compound, case, theory, remark, average first-shell distance around magnesium [Å], Mg off-center displacement [Å], mean nearest-neighbour distance at the substitution site in the pristine host [Å]
Ge (Fd-3m) with Mg on 0.781% of the Ge sites (3.4×10²⁰ cm⁻³), "periodic array of neutral dopants, at the undoped r2SCAN lattice, site symmetry -43m", r2SCAN, not checked against measurements, 2.526, 0.00, 2.458